Computed values

OH-terminated amorphous HfO2 (6.7 OH nm⁻²), reaction O-H* + MoO2Cl2 → O-MoO2Cl* + HCl at a full inhibitor layer of trimethoxy(propyl)silane (bound by Si(nPr)(OMe)3 + H* → SiC5H13O2* + CH4O; 2.5 per nm²), 1.19 nm² cell; rev-vdW-DF2//r2SCAN+rVV10 (remark: not checked against measurements; one patch of a glass that a learned potential made; other bonds change too); reaction energy from the separated reactants to the separated products: 0.19 eV
low-density a-InGaZnO4 (ρ = 5.53 g/cm³), Ga atom (neighbours O at 1.82, 1.84, 1.85 and 1.99 Å; nearest metal Zn at 3.13 Å; 2.27 Å from the defect) at an O vacancy (charge +2; the missing O was bonded to 1 Ga and 2 Zn; nearest metals Zn at 2.2 Å, Ga at 2.3 Å, Zn at 2.5 Å, Zn at 3.1 Å and Ga at 3.7 Å); HSE06 on r2SCAN geometries (remark: such values missed their lab check; a learned potential made the glass); ⁷¹Ga quadrupole coupling C_Q (eQV_zz/h): 30.6 MHz; EFG tensor asymmetry: 0.49
interstitial O in amorphous In-Ga-Zn oxide (In:Ga:Zn = 5:1:6), at a site where it rests at charge 0 as a peroxide ion, with O bonded to Ga at 1.88 Å, Zn at 1.98 Å, and O bonded to Zn at 1.98 Å, Zn at 2.01 Å, Fermi level at the conduction band minimum, against ½O2; r2SCAN meta-GGA (remark: a learned potential made the glass; not checked against measurements, and a related check on crystals missed; a single hole may be bound too weakly; one site in one model; includes a lasting rearrangement of the glass); energy required to form the defect in charge state -1: 0.11 eV
YPtAl in Pnma, r2SCAN structure, axes b < a < c; LAK; Sharvin conductance per unit area through the (111) plane: 0.416 ×10¹⁵ S/m²
substrate-free ZrO2 film with a thickness of 12 cation layers, cut parallel to the (001) plane of the polar Pca21 crystal, polar axis c, with 1 × (OH⁻ added on the positive face and H⁺ added on the negative face) per 27 Å² cell; PBEsol on r2SCAN+rVV10 geometries (remark: not checked against measurements); specific surface energy (mean of both faces, relative to the crystal and free H2O at 0 K): 1.16 J/m²; energy with respect to the bulk monoclinic (P21/c) phase and isolated H2O at 0 K: 212.8 meV per cation; E_rel of the parent crystal (reference: bulk monoclinic P21/c): 52.3 meV per cation
magnesium-doped HfO2, monoclinic P21/c polymorph, 3.12% cation-site substitution, 1.56% of O sites vacant as compensation, stress-free, one quasi-random Hf31MgO63 cell; DFT-LDA (remark: not checked against measurements); shortest pseudocubic lattice parameter: 5.053 Å; median of the three pseudocubic lattice parameters: 5.133 Å; long-axis lattice parameter of the pseudocubic cell: 5.216 Å
4H-SiC in P63mc, As on Si's site next to a vacancy of C, in its lowest form at each charge; HSE06 hybrid DFT (remark: not checked against measurements); lowest eigenvalue of the elastic dipole tensor in charge state 0 (positive for lattice expansion): -12.7 eV; median of the three elastic dipole tensor eigenvalues for the defect with charge 0 (positive when the crystal tends to expand): 4.3 eV; maximum eigenvalue of the elastic dipole tensor Pij for q = 0 (positive = expansive): 13.3 eV
the gas-phase reaction SiMe(NMe2)3 + HF → SiF(NMe2)3 + CH4; transition-state theory on CCSD(T)//PBE0-D3(BJ) (remark: not checked against measurements; the barrier from the reactants' complex may be much higher); lg(k′/s⁻¹) at 200 °C and 100 Pa coreactant partial pressure, pseudo-first-order: -15.8; lg(k′/s⁻¹) at 300 °C and 100 Pa coreactant partial pressure, pseudo-first-order: -12.7; lg(k′/s⁻¹) at 400 °C and 100 Pa coreactant partial pressure, pseudo-first-order: -10.5
cleavage of the CHF2–CH3 bond in gas-phase CH3CHF2, parent molecule: 1,1-difluoroethane; PBE0-D3(BJ)//ωB97X-D3(BJ) (remark: not checked against measurements); energy required to break the bond at T = 0 K: 3.98 eV
hydroxylated w-ZnO(0001) with a bridging OH coverage of 5.6 nm⁻², adsorbed product of the step O-H* + AlCl3 → O-AlCl2* + HCl, coverage 0.92 per nm²; r2SCAN on r2SCAN+rVV10 geometries (remark: the slab has an unscreened polarization field; the product may have lower forms); vacuum level with the adsorbate relative to that of the adsorbate-free surface: 1.74 eV
beta-silicon nitride in P63/m, substitutional Mg on the Si site, charge -1, spin 1/2, about Cs symmetry; r2SCAN on HSE06 geometries; total spin population on the Mg atoms: 0.00 electrons; total spin population on the N atoms: 1.00 electrons; total spin population on the Si atoms: 0.00 electrons
low quartz (silica), substitutional Al on the Si site next to the Cu interstitial, charge -1, spin 1/2, about C2 symmetry, nucleus: O with 2 Si at 1.62 Å, 4.59 Å from the atom with the most spin, mean of 2 alike; PBEsol on HSE06 geometries (remark: this charge is never the stable one); a_iso(¹⁷O): -6.12 MHz; ¹⁷O axial hyperfine parameter b with A∥ = a + 2b: -1.36 MHz; ¹⁷O quadrupolar coupling constant CQ: -4.72 MHz; Voronoi spin population of the atom: 0.009 electrons
α-alumina, H interstitial, net spin 0 μB at charge +1 and 1 μB at charge 0; HSE06 hybrid DFT (remark: one charge is never the lowest (negative U); such energies were too low in their lab check); vertical absorption energy for exciting an electron from the defect at charge 0 to the conduction band: 6.25 eV; vertical transition energy for radiative hole capture, initial charge state 0: 1.86 eV
Y3Ni6Al2 in Im-3m, r2SCAN structure; r2SCAN meta-GGA; ρ₀λ product (constant mean free path approximation): 26.8 ×10⁻¹⁶ Ω m²
amorphous mixed oxide of indium, gallium and zinc in the atomic proportions 1:1:2, Zn atom (bonded to 4 O at 1.91 to 2.04 Å), defect-free, quenched sample 5; r2SCAN with semicore states (remark: such values missed their lab check; a learned potential made the glass); ⁶⁷Zn NMR quadrupolar coupling parameter C_Q: -13.5 MHz
initially bare CoSi2(111), ending in a Si-Co-Si trilayer, after adsorbing 0.9 F per nm², reaction HF(g) → F(surface) + 1/2 H2(g), 1.10 nm² cell; rev-vdW-DF2//r2SCAN+rVV10 (remark: not checked against measurements); ΔEr averaged over coverage from 0 to this value: -1.05 eV
tantalum (Ta) in Im-3m, freestanding nanowire (growth direction [110], diameter 0.63 nm), 8 atoms per repeat, 300 K, current along the wire; PBEsol on rescaled r2SCAN geometries (remark: not checked against measurements; functionals differ widely on its moments; its moments gain little, and may vanish with more k-points); ballistic conductance at -0.2 eV relative to the Fermi level: 5.98 G₀; ballistic conductance at -0.1 eV relative to the Fermi level: 5.57 G₀; ballistic conductance at +0.1 eV relative to the Fermi level: 5.56 G₀; ballistic conductance at +0.2 eV relative to the Fermi level: 5.52 G₀
bare TiN(100) surface, C atom (bonded to H and 2 C; one of 5 alike) of intact adsorbed PhSH, coverage 0.86 per nm²; PBEsol ΔSCF on r2SCAN+rVV10 geometries (remark: not checked against measurements); core-level C 1s binding-energy shift (relative to C bonded to H and 2 C in gaseous PhSH, 1.39 and 1.39 Å from its heavy neighbours, after adding the adsorbate-free surface's work function): -2.49 eV
dissociation of adsorbed SiClI2 into adsorbed SiClI and I on the Ni/Si-terminated NiSi(111) surface; harmonic transition-state theory on optB88-vdW//rev-vdW-DF2 (remark: the same calculation in rev-vdW-DF2 missed its lab check on barriers; the surface itself rearranges; a bond is so stretched that an adsorbate may be little more than its pieces); log10 of the reverse rate coefficient in s⁻¹ per surface site at 300 °C, for unit coverages of the reacting species: 6.4
diamond cubic silicon, substitutional Cd, in its lowest form at each charge; r2SCAN meta-GGA (remark: the spin is unsure); relaxation volume ΔV_rel of the +1 charge state, Fermi energy at the valence band edge: 10.8 Å³; charge-state +1 relaxation volume, Fermi level pinned to the conduction band edge: 8.0 Å³; dE_f/dε_∥ ((001) biaxial strain, tension positive, charge state +1, EF = E_VBM): -83 meV/%; linear coefficient of E_f(ε) for uniaxial stress in the [110] direction, ε > 0 in tension, charge state +1, εF at the VBM: -39 meV/%
Si substituting for Co at the coincidence interface of Si-terminated CoSi2(111) with Ru(0001), one antisite atom per 0.86 nm², matched at 7:13 surface cells, rotated by 5.2°, Ru strained by 2% and 2%; GGA-PBEsol (remark: not checked against measurements; an idealized interface, with no sites tried inside the Ru); lowest segregation energy, referenced to a substitutional site in bulk CoSi2 (negative values favour segregation): -1.15 eV
clean Ge(001)-2×1 at an in-plane strain of +1.5%, reaction Si2H6(g) → SiH3* + SiH3* (dissociative adsorption; the two halves go to facing atoms of two dimer rows) at whichever two nearby dimer atoms give the lowest path (bare Ge and bare Ge), 2.64 nm² cell; rev-vdW-DF2//r2SCAN+rVV10 (remark: not checked against measurements; other bonds change too; the product isn't quite the equation's); energy change on going from the separated reactants to the product: 0.26 eV
vacuum-separated Hf0.5Zr0.5O2 (101) slab containing 5 cation planes and constructed from the tetragonal structure (space group P42/nmc), indexed on a 3.6 × 3.6 × 5.2 Å cell, Hf and Zr in alternate planes, with 5 H2O taken up on each face per 45 Å² cell; r2SCAN on r2SCAN+rVV10 geometries (remark: not checked against measurements); energy with respect to the bulk monoclinic (P21/c) phase and isolated H2O at 0 K: -43.6 meV per cation; E_rel of the parent crystal (reference: bulk monoclinic P21/c): 114.1 meV per cation
Ru adatom on a free-standing 1H-WSe2 monolayer containing a single top-layer Se vacancy; HSE06+rVV10 on r2SCAN+rVV10 geometries (remark: not checked against measurements; from below, a trap on the path costs more to leave; assumes that the spin changes freely); top-to-bottom penetration barrier (Eb) from the as-landed adsorbed state: 4.10 eV; ΔE‡ for upward passage through the sheet, relative to the landing site on the lower face: 1.27 eV